First-principles data

When BiSc2N3 in Immm, No. 71 is calculated with LDA, the calculated band-gap energy is 0.49 eV.
When VSnSe2S2 in P3m1, No. 156 (-4.5% [1-100] uniaxial strain, lateral dimensions fixed) is calculated with optB88-vdW, the calculated band-gap energy is 0.00 eV.
When SnC in P63mc, No. 186 (pressure: 16 GPa) is calculated with HSE06@PBE, the calculated band-gap energy is 2.33 eV.
When Hg2PBr in R3m, No. 160 (under biaxial strain of +1.5% in the (0001) plane) is calculated with PBE+D4, the calculated band-gap energy is 0.00 eV.
When a 2D form of Bi2S3 (constrained to the Bi2Se3 lattice) is calculated with PBEsol, the calculated band-gap energy is 0.73 eV.
When Mg2ZnO3 in P-3m1, No. 164 (under biaxial strain of +1.5% in the (0001) plane) is calculated with GLLB-SC, the calculated band-gap energy is 5.50 eV.
Experiment gives AsI3 (R-3) a band gap of 2.31 eV (90 K, indirect, optical absorption). When AsI3 in R-3, No. 148 is calculated with PBEsol+D3, the calculated band-gap energy is 2.11 eV.
We ran r2SCAN on Y2CaSe4 in Fd-3m and found that its calculated band-gap energy is 2.58 eV.
When WSiO4 in F-43m, No. 216 is calculated with r2SCAN, the calculated band-gap energy is 0.00 eV.
When TaWS2Se2 in P3m1, No. 156 (under biaxial strain of +0.5% in the (0001) plane) is calculated with LDA, the calculated band-gap energy is 0.00 eV.
We ran HSE06@PBE on ordered W0.25Mo0.75O3 in Pm, No. 6 (-0.75% [100] uniaxial strain) and found that its calculated band-gap energy is 2.85 eV.
When BaCaMg4P4 in P2/m (+2% biaxial strain in the (100) plane) is calculated with PBEsol, the calculated band-gap energy is 1.04 eV.
We ran WC on PtNi3Ge4 in P21/m and found that its calculated band-gap energy is 0.00 eV.
Measurements on WS2 (R3m) find an optical gap of 2.07 eV (3R). When 3R-WS2 is calculated with PBEsol+D3(BJ), the calculated band-gap energy is 0.66 eV.
When ScBiO2Te in I4mm, No. 107 is calculated with GW (G0W0@PBE), the calculated band-gap energy is 1.51 eV.
We ran LDA on CaZrO3 in P3m1 (-1% biaxial strain in the (0001) plane) and found that its calculated band-gap energy is 3.55 eV.